Formula; Space group; Method; Remark; Electronic thermal conductivity κ_e at 300 K estimated using the Wiedemann-Franz law [W m-1 K-1]; B/G ratio; v_l [km s⁻¹]; S-wave velocity V_S [km s⁻¹]; Debye-averaged speed of sound [km s⁻¹]; θ_D [K]; Minimum lattice thermal conductivity [W m-1 K-1]
HfZrAl; P63/mmc; r2SCAN; metallic, and in good metals electrons carry most of the heat; 15; 1.79; 4.91; 2.78; 3.09; 338; 0.79
Nb2Sn; I4/mmm; r2SCAN; metallic, and in good metals electrons carry most of the heat; 32; 1.92; 5.59; 3.10; 3.45; 384; 0.92